DFT results

orthorhombic Co2Cr (Cmcm) was studied in PET-OMat-S (machine-learned potential), where its mean atomic volume equals 10.6 Å3/atom.